Relaxed structures from a DFT study of a C dangling bond (backed by three Si) near the interface of SiO2 on the polar faces of 4H-SiC (model 2)

They can include metastable forms and reference structures, such as a clean host or a free molecule. Learned potentials proposed many of the starting structures, and made any amorphous part.

A reaction's end (C91H9O62Si119, net moment 1 μB), relaxed in r2SCAN:
281
Lattice="11.0972 0 0 -0.4268 11.089 0 -0.5752 0.4311 25.8088" pbc="T T T"
C 1.595 0.617 0.658
C 9.68 1.31 0.662
C 3.689 2.87 0.7
C 8.817 4.251 0.728
C 5.821 5.07 0.707
C 2.797 5.803 0.726
C 7.069 10.172 0.676
C 4.122 10.986 0.678
C 6.686 2.062 0.765
C 0.704 3.565 0.798
C -0.186 6.501 0.771
C 7.962 7.25 0.768
C 4.972 7.991 0.757
C 10.103 9.473 0.777
C 1.969 8.734 0.938
Si 6.254 0.353 1.35
Si 3.266 1.135 1.333
Si 0.287 1.823 1.333
Si 8.394 2.537 1.346
Si 5.402 3.311 1.318
Si 7.55 5.52 1.341
Si 3.702 9.23 1.305
Si 0.702 10 1.347
Si 8.807 10.692 1.296
Si 2.405 4.074 1.378
Si 10.505 4.775 1.399
Si 4.513 6.289 1.352
Si 1.523 7.005 1.393
Si 9.657 7.753 1.374
Si 6.668 8.457 1.369
C 6.248 0.351 3.239
C 3.265 1.11 3.229
C 0.274 1.83 3.232
C 8.39 2.56 3.239
C 5.4 3.325 3.221
C 7.53 5.522 3.239
C 4.53 6.271 3.245
C 3.695 9.249 3.227
C 0.692 9.994 3.248
C 8.788 10.703 3.209
C 2.407 4.059 3.26
C 10.51 4.787 3.276
C 1.542 7.006 3.279
C 9.662 7.75 3.262
C 6.675 8.482 3.255
Si 1.555 0.614 3.875
Si 9.662 1.332 3.859
Si 6.676 2.083 3.857
Si 3.694 2.832 3.871
Si 0.698 3.556 3.883
Si 8.802 4.286 3.878
Si 5.818 5.042 3.864
Si 2.829 5.779 3.889
Si -0.162 6.518 3.894
Si 7.955 7.25 3.874
Si 4.962 8.001 3.863
Si 1.976 8.752 3.855
Si 10.083 9.483 3.861
Si 7.097 10.209 3.865
Si 4.113 10.963 3.864
C 9.667 1.342 5.747
C 6.669 2.09 5.747
C 4.956 7.997 5.748
C 1.975 8.747 5.748
C 10.089 9.483 5.749
C 7.1 10.22 5.748
C 1.554 0.614 5.764
C 3.688 2.827 5.763
C 0.699 3.559 5.772
C 8.803 4.29 5.763
C 5.816 5.037 5.753
C 2.828 5.776 5.768
C -0.154 6.517 5.772
C 7.955 7.249 5.757
C 4.107 10.964 5.751
Si 10.941 0.115 6.394
Si 7.956 0.865 6.372
Si 4.968 1.596 6.396
Si 1.982 2.333 6.406
Si 10.088 3.065 6.4
Si 7.095 3.81 6.398
Si 4.111 4.552 6.403
Si 1.125 5.286 6.409
Si 9.241 6.013 6.388
Si 6.241 6.761 6.376
Si 3.243 7.506 6.378
Si 0.269 8.248 6.39
Si 8.384 8.984 6.371
Si 5.386 9.726 6.37
Si 2.403 10.467 6.393
C 7.958 0.88 8.256
C 4.969 1.598 8.296
C 1.98 2.335 8.304
C 10.09 3.068 8.3
C 7.095 3.816 8.3
C 4.108 4.554 8.303
C 1.126 5.286 8.309
C 9.253 6.006 8.269
C 6.241 6.759 8.262
C 3.23 7.5 8.26
C 0.267 8.246 8.289
C 8.384 8.984 8.252
C 5.385 9.723 8.254
C 2.4 10.468 8.292
C -0.587 11.204 8.293
Si 7.974 7.238 8.843
Si 4.934 7.984 8.849
Si 7.105 10.242 8.834
Si 1.545 0.61 8.926
Si 9.659 1.349 8.925
Si 6.678 2.092 8.926
Si 3.688 2.829 8.932
Si 0.698 3.563 8.938
Si 8.807 4.297 8.929
Si 5.812 5.047 8.93
Si 2.828 5.787 8.938
Si -0.152 6.521 8.929
Si 1.973 8.74 8.914
Si 10.082 9.474 8.91
Si 4.115 10.954 8.906
C 7.982 7.23 10.689
C 4.924 7.973 10.701
C 7.109 10.249 10.679
C 1.539 0.613 10.82
C 9.657 1.346 10.827
C 6.684 2.089 10.829
C 3.688 2.831 10.823
C 0.695 3.569 10.833
C 8.801 4.3 10.829
C 5.808 5.045 10.836
C 2.826 5.794 10.848
C -0.15 6.527 10.832
C 1.981 8.745 10.805
C 10.082 9.47 10.805
C 4.121 10.951 10.795
Si 6.67 8.486 11.122
Si 6.271 0.343 11.412
Si 3.259 1.095 11.426
Si 7.521 5.559 11.428
Si 9.637 7.743 11.431
Si 3.706 9.214 11.416
Si 0.699 9.966 11.441
Si 8.785 10.695 11.415
Si 0.258 1.851 11.476
Si 8.39 2.575 11.493
Si 5.397 3.308 11.477
Si 2.404 4.064 11.475
Si 10.506 4.802 11.462
Si 4.535 6.288 11.478
Si 1.555 7.043 11.487
C 6.666 8.477 12.848
C 6.299 0.313 13.322
C 3.268 1.084 13.308
C 7.504 5.592 13.327
C 3.753 9.211 13.323
C 0.701 9.965 13.337
C 8.766 10.66 13.316
C 0.243 1.862 13.402
C 8.402 2.576 13.438
C 5.404 3.284 13.399
C 2.408 4.069 13.375
C 10.494 4.817 13.353
C 1.553 7.084 13.41
C 9.605 7.743 13.365
C 4.546 6.299 13.466
Si 7.044 9.973 13.845
Si 1.543 0.614 13.925
Si 7.775 7.425 13.863
Si 5.201 8.066 13.885
Si 10.075 9.454 13.892
Si 4.161 10.949 13.853
Si 9.65 1.259 14.026
Si 6.701 2.021 14.002
Si 3.671 2.796 13.96
Si 0.679 3.606 14.005
Si 8.779 4.367 13.977
Si 5.836 5.034 13.97
Si 2.801 5.812 14.044
Si -0.181 6.547 13.97
Si 2.048 8.831 14.027
C 6.678 8.504 15.167
H 1.512 0.613 15.391
O 9.987 9.429 15.526
O 4.249 10.906 15.482
O 6.766 1.885 15.634
O 3.587 2.678 15.585
O 0.688 3.871 15.65
O 8.62 4.525 15.618
O 6.006 5.02 15.606
O -0.055 6.417 15.607
O 9.737 0.906 15.658
O 2.505 5.757 15.687
O 2.228 9.232 15.663
Si 1.011 5.366 16.268
H 6.694 8.518 16.252
Si 7.318 4.823 16.547
Si 3.17 10.283 16.512
Si 9.608 10.623 16.524
Si 3.562 2.045 17.062
O 2.916 0.536 17.164
Si 6.59 2.125 17.224
O 7.517 6.098 17.494
O 8.331 10.213 17.459
O -0.241 10.774 17.537
O 5.057 1.929 17.642
O 7.055 3.622 17.571
O 4.04 9.565 17.654
O 0.845 5.484 17.864
O 2.755 3.097 17.994
O 7.502 1.222 18.168
O 5.792 7.752 18.457
Si 4.483 8.598 18.845
Si 7.922 11.099 18.765
O 0.762 1.795 18.904
Si 6.915 6.677 18.869
Si 0.174 0.34 19.009
O 3.275 7.564 19.051
Si 1.927 2.78 19.349
O 9.726 0.449 19.491
Si 0.549 5.408 19.456
O 8.133 7.494 19.517
O 6.363 5.548 19.923
O 10.109 5.761 19.85
O 7.047 10.397 19.917
O 1.08 3.99 19.976
O -0.483 8.34 19.961
O 0.661 10.63 20.089
O 4.737 9.373 20.248
O 5.301 0.843 20.311
O 3.798 5.268 20.285
O 1.418 6.439 20.343
Si 2.995 6.665 20.35
Si 9.501 7.207 20.288
O 2.942 2.158 20.429
Si 5.668 10.6 20.737
Si 5.245 4.88 20.901
Si 0.176 9.405 21.002
Si 4.383 1.906 21.097
O 5.267 3.271 21.06
O 3.501 7.436 21.668
O 9.115 7.394 21.857
O 1.35 8.814 21.929
O 10.077 9.847 22.008
O 5.953 10.71 22.332
O 5.373 5.454 22.419
O 4.055 1.269 22.553
Si 2.735 8.428 22.668
Si 9.213 8.725 22.78
O 3.536 9.771 23.053
O 7.838 9.352 23.282
Si 6.931 10.644 23.617
Si 3.117 11.238 23.588
O 1.498 11.193 23.738
O 8.138 0.963 23.778
Si 5.498 4.717 23.847
O 4.566 3.392 24.041
O 7.006 4.184 23.96
O -0.433 1.12 24.088
O 1.84 2.568 24.146
O 2.687 4.955 24.07
O 2.642 7.616 24.058
O 9.982 8.29 24.123
O 9.346 3.333 24.202
O 9.001 5.939 24.196
O 0.494 6.191 24.191
H 0.747 9.232 24.38
Si 1.088 1.193 24.6
Si 9.273 1.768 24.604
Si 3.058 3.492 24.665
Si 8.384 4.544 24.695
Si 2.033 6.272 24.697
Si 10.231 6.832 24.752
O 4.134 0.566 25.044
O 6.219 10.367 25.048
O 5.226 5.78 25.061
H 1.077 9.171 25.071
H 6.104 2.441 25.481
H 0.13 4.021 25.511
H 7.365 7.709 25.48
H 4.433 8.402 25.472
H 9.555 9.862 25.494

A reaction's end (C91H9O62Si119, net moment 1 μB), relaxed in r2SCAN:
281
Lattice="11.0972 0 0 -0.4268 11.089 0 -0.5752 0.4311 25.8088" pbc="T T T"
C 1.592 0.621 0.67
C 9.681 1.315 0.662
C 3.689 2.871 0.7
C 8.818 4.255 0.73
C 5.822 5.07 0.704
C 2.795 5.804 0.723
C 7.072 10.174 0.676
C 4.123 10.985 0.686
C 6.686 2.062 0.767
C 0.704 3.565 0.802
C -0.185 6.503 0.775
C 7.96 7.253 0.767
C 4.966 7.995 0.757
C 1.964 8.736 0.793
C 10.102 9.476 0.779
Si 3.267 1.137 1.335
Si 0.285 1.825 1.34
Si 8.394 2.539 1.346
Si 5.402 3.312 1.318
Si 7.55 5.523 1.34
Si 4.513 6.29 1.347
Si 3.685 9.228 1.309
Si 0.71 9.991 1.342
Si 8.809 10.695 1.299
Si 6.255 0.352 1.351
Si 2.405 4.076 1.378
Si 10.506 4.777 1.402
Si 1.527 7.021 1.386
Si 9.655 7.755 1.374
Si 6.665 8.459 1.367
C 6.249 0.351 3.24
C 3.266 1.112 3.23
C 0.274 1.83 3.236
C 8.39 2.562 3.239
C 5.4 3.326 3.22
C 7.53 5.524 3.238
C 4.53 6.273 3.241
C 3.688 9.248 3.22
C 0.699 9.989 3.239
C 8.79 10.705 3.21
C 2.407 4.061 3.26
C 10.512 4.789 3.278
C 1.545 7.016 3.267
C 9.661 7.752 3.261
C 6.673 8.484 3.254
Si 1.557 0.612 3.872
Si 9.663 1.334 3.861
Si 6.676 2.084 3.857
Si 3.694 2.834 3.871
Si 0.699 3.557 3.884
Si 8.803 4.289 3.878
Si 5.818 5.043 3.863
Si 2.829 5.784 3.884
Si -0.158 6.522 3.889
Si 7.955 7.252 3.873
Si 4.959 8.003 3.86
Si 1.977 8.754 3.862
Si 10.087 9.484 3.858
Si 7.098 10.21 3.865
Si 4.112 10.962 3.862
C 9.667 1.343 5.749
C 6.669 2.091 5.747
C 4.956 7.998 5.745
C 10.091 9.485 5.746
C 7.101 10.221 5.748
C 1.554 0.614 5.762
C 3.689 2.828 5.763
C 0.699 3.561 5.772
C 8.804 4.292 5.762
C 5.815 5.038 5.752
C 2.828 5.778 5.765
C -0.152 6.52 5.769
C 7.955 7.251 5.755
C 1.975 8.748 5.751
C 4.108 10.964 5.75
Si 10.942 0.116 6.393
Si 7.956 0.866 6.372
Si 4.968 1.596 6.394
Si 1.982 2.334 6.405
Si 10.088 3.066 6.4
Si 7.095 3.812 6.397
Si 4.111 4.554 6.401
Si 1.125 5.288 6.408
Si 9.242 6.015 6.386
Si 6.241 6.762 6.374
Si 3.244 7.506 6.378
Si 0.269 8.249 6.39
Si 8.385 8.985 6.369
Si 5.386 9.727 6.369
Si 2.403 10.469 6.394
C 7.958 0.881 8.256
C 4.969 1.598 8.295
C 1.98 2.335 8.303
C 10.09 3.07 8.3
C 7.095 3.817 8.299
C 4.108 4.556 8.302
C 1.127 5.287 8.308
C 9.254 6.007 8.267
C 6.241 6.76 8.261
C 3.231 7.501 8.259
C 0.268 8.247 8.288
C 8.385 8.986 8.251
C 5.385 9.724 8.253
C 2.401 10.469 8.292
C -0.586 11.205 8.293
Si 7.974 7.24 8.841
Si 4.934 7.985 8.848
Si 7.105 10.243 8.833
Si 1.545 0.611 8.926
Si 9.659 1.35 8.924
Si 6.678 2.094 8.925
Si 3.688 2.83 8.931
Si 0.699 3.564 8.937
Si 8.807 4.298 8.928
Si 5.812 5.049 8.929
Si 2.828 5.788 8.938
Si -0.151 6.521 8.928
Si 1.974 8.741 8.914
Si 10.082 9.475 8.909
Si 4.115 10.955 8.906
C 7.982 7.231 10.688
C 4.924 7.974 10.701
C 7.109 10.25 10.677
C 1.54 0.614 10.82
C 9.657 1.347 10.825
C 6.684 2.09 10.829
C 3.688 2.832 10.823
C 0.696 3.57 10.832
C 8.802 4.302 10.828
C 5.808 5.046 10.835
C 2.827 5.795 10.848
C -0.15 6.527 10.831
C 1.982 8.746 10.805
C 10.083 9.471 10.804
C 4.122 10.952 10.795
Si 6.67 8.487 11.121
Si 6.271 0.344 11.411
Si 3.26 1.096 11.427
Si 7.521 5.56 11.427
Si 9.637 7.743 11.429
Si 3.706 9.215 11.416
Si 0.699 9.967 11.441
Si 8.785 10.696 11.412
Si 0.259 1.852 11.476
Si 8.39 2.577 11.49
Si 5.397 3.31 11.477
Si 2.405 4.065 11.475
Si 10.507 4.803 11.461
Si 4.536 6.289 11.478
Si 1.555 7.044 11.487
C 6.666 8.477 12.847
C 6.298 0.314 13.321
C 3.268 1.084 13.309
C 7.504 5.592 13.326
C 3.753 9.211 13.324
C 0.702 9.966 13.337
C 8.766 10.661 13.311
C 0.242 1.862 13.401
C 8.401 2.578 13.434
C 5.404 3.286 13.399
C 2.408 4.07 13.375
C 10.495 4.817 13.352
C 1.554 7.084 13.41
C 9.605 7.743 13.363
C 4.547 6.299 13.467
Si 7.044 9.973 13.843
Si 1.543 0.615 13.926
Si 7.776 7.426 13.861
Si 5.201 8.067 13.885
Si 10.073 9.455 13.888
Si 4.161 10.948 13.856
Si 9.647 1.26 14.02
Si 6.7 2.022 14
Si 3.671 2.796 13.961
Si 0.679 3.607 14.006
Si 8.779 4.368 13.976
Si 5.838 5.035 13.972
Si 2.801 5.812 14.045
Si -0.181 6.547 13.97
Si 2.048 8.832 14.028
C 6.68 8.504 15.166
H 1.511 0.614 15.392
O 9.978 9.428 15.521
O 4.252 10.901 15.486
O 6.764 1.886 15.632
O 3.59 2.677 15.586
O 8.624 4.526 15.617
O 6.011 5.026 15.608
O -0.054 6.418 15.608
O 9.722 0.907 15.652
O 0.688 3.872 15.65
O 2.505 5.758 15.688
O 2.229 9.231 15.665
Si 1.012 5.366 16.27
H 6.696 8.519 16.251
Si 7.324 4.825 16.548
Si 3.172 10.28 16.517
Si 9.597 10.625 16.514
Si 3.564 2.045 17.063
O 2.92 0.535 17.165
Si 6.59 2.125 17.221
O 7.531 6.094 17.503
O 8.327 10.21 17.457
O -0.246 10.789 17.515
O 5.059 1.929 17.644
O 7.059 3.621 17.569
O 4.036 9.558 17.664
O 0.846 5.483 17.867
O 2.762 3.1 17.996
O 7.498 1.219 18.166
O 5.794 7.74 18.453
Si 4.487 8.588 18.849
Si 7.922 11.099 18.762
O 0.751 1.816 18.881
Si 6.912 6.663 18.876
Si 0.171 0.358 18.984
O 3.282 7.554 19.065
Si 1.926 2.782 19.345
O 9.727 0.456 19.481
Si 0.553 5.41 19.46
O 8.117 7.478 19.552
O 6.351 5.525 19.914
O 10.113 5.767 19.855
O -0.493 8.353 19.93
O 7.054 10.397 19.919
O 1.086 3.992 19.981
O 0.669 10.645 20.047
O 5.295 0.822 20.325
O 3.79 5.25 20.29
O 1.42 6.439 20.349
Si 9.506 7.213 20.292
O 4.751 9.354 20.256
O 2.931 2.138 20.422
Si 3.001 6.655 20.363
Si 5.676 10.585 20.745
Si 5.239 4.859 20.899
Si 0.198 9.412 20.954
Si 4.369 1.886 21.101
O 5.253 3.25 21.063
O 3.52 7.406 21.689
O 1.411 8.821 21.822
O 9.161 7.415 21.869
O 10.137 9.857 22.003
O 5.971 10.687 22.339
O 5.381 5.436 22.415
O 4.03 1.249 22.555
Si 2.735 8.421 22.656
Si 9.274 8.746 22.79
O 3.541 9.755 23.067
O 7.905 9.385 23.297
Si 6.956 10.65 23.62
Si 3.12 11.22 23.606
O 8.137 0.986 23.775
Si 5.502 4.707 23.846
O 1.501 11.153 23.801
O 4.571 3.381 24.04
O 7.012 4.179 23.965
O 2.592 7.613 24.047
O -0.43 1.126 24.091
O 1.856 2.546 24.141
O 2.69 4.945 24.066
O 10.046 8.301 24.134
H 0.847 9.197 24.11
O 9.358 3.35 24.207
O 8.983 5.963 24.203
O 0.479 6.144 24.203
Si 1.087 1.188 24.618
Si 9.277 1.782 24.605
Si 3.063 3.483 24.664
Si 8.386 4.554 24.698
Si 2.02 6.254 24.694
Si 10.234 6.829 24.759
O 6.24 10.364 25.047
O 4.153 0.557 25.051
O 5.226 5.774 25.056
H 6.106 2.439 25.483
H 0.127 4.02 25.515
H 7.363 7.711 25.479
H 4.426 8.41 25.472
H 1.334 9.152 25.49
H 9.551 9.866 25.496

A reaction's end (C91H9O62Si119, net moment 1 μB), relaxed in r2SCAN:
281
Lattice="11.0972 0 0 -0.4268 11.089 0 -0.5752 0.4311 25.8088" pbc="T T T"
C 1.587 0.622 0.656
C 9.68 1.317 0.652
C 3.685 2.872 0.698
C 8.811 4.261 0.733
C 5.815 5.072 0.705
C 2.788 5.801 0.721
C 7.064 10.176 0.68
C 4.118 10.984 0.69
C 6.682 2.063 0.767
C 0.699 3.562 0.805
C -0.191 6.507 0.773
C 7.95 7.25 0.772
C 4.959 7.995 0.755
C 1.964 8.73 0.777
C 10.072 9.465 0.791
Si 3.261 1.137 1.329
Si 0.282 1.823 1.335
Si 8.392 2.541 1.342
Si 5.397 3.313 1.318
Si 7.541 5.523 1.346
Si 4.505 6.289 1.345
Si 3.681 9.229 1.313
Si 0.7 9.987 1.311
Si 8.797 10.7 1.303
Si 6.248 0.355 1.355
Si 2.399 4.073 1.378
Si 10.502 4.778 1.402
Si 1.522 7.02 1.384
Si 9.643 7.747 1.383
Si 6.658 8.46 1.368
C 6.243 0.351 3.242
C 3.26 1.111 3.227
C 0.269 1.827 3.233
C 8.386 2.562 3.237
C 5.395 3.326 3.22
C 7.524 5.523 3.242
C 4.524 6.273 3.24
C 3.682 9.247 3.22
C 0.693 9.985 3.222
C 8.784 10.707 3.213
C 2.402 4.06 3.261
C 10.507 4.789 3.278
C 1.54 7.016 3.265
C 9.654 7.747 3.267
C 6.667 8.484 3.255
Si 1.551 0.607 3.865
Si 9.658 1.334 3.861
Si 6.672 2.085 3.857
Si 3.689 2.832 3.87
Si 0.694 3.554 3.883
Si 8.798 4.288 3.878
Si 5.812 5.043 3.864
Si 2.823 5.783 3.883
Si -0.163 6.52 3.891
Si 7.948 7.251 3.877
Si 4.953 8.003 3.86
Si 1.97 8.754 3.858
Si 10.083 9.484 3.853
Si 7.092 10.211 3.866
Si 4.106 10.962 3.861
C 9.663 1.343 5.748
C 6.665 2.09 5.746
C 4.951 7.997 5.745
C 1.97 8.747 5.748
C 10.087 9.484 5.743
C 7.096 10.22 5.748
C 4.103 10.963 5.749
C 1.549 0.611 5.758
C 3.684 2.826 5.762
C 0.695 3.559 5.771
C 8.799 4.291 5.762
C 5.81 5.037 5.752
C 2.823 5.777 5.764
C -0.156 6.518 5.77
C 7.95 7.25 5.757
Si 10.938 0.114 6.391
Si 7.952 0.865 6.372
Si 4.964 1.595 6.394
Si 1.977 2.331 6.402
Si 10.084 3.065 6.4
Si 7.091 3.811 6.397
Si 4.106 4.552 6.401
Si 1.121 5.286 6.408
Si 9.237 6.014 6.386
Si 6.235 6.761 6.375
Si 3.238 7.505 6.377
Si 0.265 8.248 6.389
Si 8.381 8.985 6.368
Si 5.381 9.726 6.369
Si 2.398 10.467 6.392
C 8.381 8.984 8.25
C 7.955 0.88 8.255
C 4.965 1.597 8.294
C 1.976 2.333 8.302
C 10.087 3.069 8.3
C 7.091 3.816 8.299
C 4.104 4.554 8.302
C 1.123 5.285 8.308
C 9.25 6.006 8.267
C 6.237 6.759 8.261
C 3.227 7.5 8.258
C 0.264 8.246 8.287
C 5.381 9.723 8.253
C 2.397 10.467 8.29
C -0.59 11.204 8.291
Si 7.971 7.238 8.841
Si 4.93 7.984 8.848
Si 7.101 10.241 8.832
Si 1.541 0.609 8.925
Si 9.656 1.349 8.923
Si 6.674 2.092 8.924
Si 3.684 2.828 8.93
Si 0.695 3.562 8.937
Si 8.804 4.297 8.928
Si 5.808 5.047 8.929
Si 2.824 5.787 8.938
Si -0.155 6.52 8.927
Si 1.97 8.739 8.913
Si 10.079 9.474 8.908
Si 4.112 10.953 8.905
C 7.979 7.229 10.687
C 4.92 7.972 10.701
C 7.106 10.248 10.677
C 1.537 0.612 10.819
C 9.655 1.345 10.824
C 6.68 2.088 10.828
C 3.685 2.83 10.823
C 0.693 3.568 10.832
C 8.799 4.3 10.827
C 5.805 5.044 10.835
C 2.823 5.793 10.848
C -0.153 6.526 10.831
C 1.979 8.744 10.804
C 10.08 9.469 10.803
C 4.118 10.95 10.794
Si 6.667 8.485 11.121
Si 6.268 0.342 11.411
Si 3.257 1.094 11.427
Si 7.518 5.558 11.427
Si 9.635 7.741 11.429
Si 3.703 9.213 11.416
Si 0.697 9.965 11.439
Si 8.782 10.694 11.41
Si 0.256 1.85 11.474
Si 8.387 2.575 11.488
Si 5.394 3.308 11.476
Si 2.402 4.063 11.475
Si 10.504 4.801 11.461
Si 4.532 6.287 11.479
Si 1.552 7.042 11.487
C 6.663 8.475 12.846
C 6.296 0.311 13.321
C 3.266 1.082 13.31
C 7.502 5.591 13.326
C 3.751 9.209 13.324
C 0.701 9.964 13.335
C 8.764 10.659 13.309
C 0.24 1.861 13.399
C 8.398 2.576 13.431
C 5.401 3.283 13.398
C 2.406 4.067 13.377
C 10.492 4.815 13.353
C 1.551 7.082 13.412
C 9.603 7.741 13.363
C 4.544 6.297 13.468
Si 7.042 9.971 13.842
Si 1.541 0.613 13.925
Si 7.774 7.424 13.861
Si 5.199 8.065 13.885
Si 10.073 9.453 13.884
Si 4.16 10.945 13.857
Si 9.645 1.259 14.015
Si 6.698 2.019 13.998
Si 3.67 2.794 13.962
Si 0.676 3.604 14.007
Si 8.777 4.366 13.975
Si 5.835 5.033 13.972
Si 2.798 5.81 14.048
Si -0.184 6.545 13.973
Si 2.046 8.83 14.029
C 6.677 8.503 15.166
H 1.509 0.614 15.391
O 9.987 9.43 15.518
O 4.252 10.895 15.487
O 9.719 0.909 15.647
O 6.763 1.883 15.629
O 3.592 2.675 15.587
O 8.621 4.52 15.616
O 6.009 5.019 15.608
O -0.057 6.413 15.611
O 0.685 3.868 15.652
O 2.501 5.755 15.691
O 2.228 9.229 15.666
Si 1.008 5.362 16.275
H 6.694 8.517 16.251
Si 7.322 4.818 16.548
Si 3.171 10.276 16.52
Si 9.604 10.629 16.506
Si 3.569 2.042 17.064
O 2.92 0.533 17.166
Si 6.592 2.118 17.22
O 7.527 6.089 17.5
O 8.341 10.204 17.451
O -0.237 10.811 17.501
O 5.062 1.917 17.646
O 7.06 3.614 17.569
O 4.03 9.553 17.671
O 0.842 5.476 17.874
O 2.777 3.101 18.002
O 7.499 1.207 18.16
O 5.797 7.741 18.455
Si 7.933 11.093 18.753
O 0.762 1.831 18.89
Si 6.917 6.662 18.875
Si 4.492 8.588 18.858
Si 0.178 0.374 18.972
O 3.288 7.559 19.092
Si 1.948 2.783 19.355
O 9.734 0.468 19.468
Si 0.56 5.407 19.471
O 8.128 7.472 19.543
O 6.355 5.528 19.917
O 10.121 5.767 19.873
O -0.485 8.355 19.933
O 7.077 10.371 19.907
O 1.117 3.998 19.996
O 0.676 10.652 20.027
O 5.353 0.82 20.347
O 3.794 5.253 20.301
Si 9.511 7.218 20.298
O 4.762 9.352 20.265
O 2.961 2.121 20.42
O 1.42 6.445 20.359
Si 3 6.654 20.384
Si 5.713 10.565 20.751
Si 5.245 4.861 20.902
Si 0.197 9.433 20.945
Si 4.401 1.876 21.103
O 5.267 3.252 21.064
O 3.496 7.395 21.728
O 1.4 8.867 21.84
O 9.15 7.437 21.87
O 10.126 9.884 21.981
O 6.04 10.616 22.341
O 5.38 5.444 22.415
O 4.077 1.226 22.555
Si 2.708 8.43 22.668
Si 9.329 8.752 22.806
O 3.563 9.729 23.096
O 7.998 9.386 23.422
Si 6.998 10.64 23.642
Si 3.143 11.207 23.607
O 8.149 0.995 23.769
Si 5.496 4.718 23.848
O 1.521 11.14 23.764
O -0.415 1.216 24.04
O 4.577 3.383 24.039
O 7.006 4.194 23.965
O 1.885 2.529 24.131
O 2.718 4.96 24.061
O 2.428 7.65 24.053
O 10.22 8.273 24.07
O 9.346 3.386 24.208
O 0.446 6.01 24.242
O 8.945 6.012 24.215
Si 1.094 1.17 24.594
Si 9.282 1.814 24.591
Si 3.069 3.485 24.659
Si 8.371 4.585 24.701
Si 1.988 6.235 24.695
H -0.092 10.173 24.697
Si 10.248 6.813 24.755
O 6.235 10.384 25.049
O 4.15 0.555 25.056
O 5.224 5.784 25.059
H 6.1 2.438 25.483
H 0.123 4.015 25.52
H 7.359 7.704 25.484
H 4.419 8.415 25.469
H 1.385 9.124 25.493
H 9.468 9.84 25.509
